Computed values

Compound  Space group  Theory  Calculated band gap [eV]
Ca4CdF10  R-3m  HSE06  6.94
YPt2Zn5  Immm  r2SCAN  0.00
Sc6Mn2Sb  Immm  r2SCAN  0.00
BaPdCuSn2  P4/nmm  r2SCAN  0.00
SrPdUO6  P-31c  HSE06  3.08
RbZn2P3O10  C2/c  HSE06  6.31
SrGaH4I  C2/m  HSE06  4.61
CsCeReN4  P2_1/m  HSE06  2.39